Simulation summary

Task: estimate the optB88-vdW//rev-vdW-DF2 result for the reaction CHCHCHCHC* → CCHCHCHC* + H* on Ru(10-15) (remark: the same calculation in rev-vdW-DF2 missed its lab check).
Answer: ETS − EIS, with the adsorbed reactant as initial state 0.07 eV

Task: estimate the r2SCAN+rVV10//rev-vdW-DF2 result for SiF₂(CH₃)₂* → SiF(CH₃)₂* + F* on Mo(110) (remark: the same calculation in rev-vdW-DF2 missed its lab check).
Answer: ETS − EIS, with the adsorbed reactant as initial state 0.42 eV and saddle-point energy with respect to the gaseous reactant -0.16 eV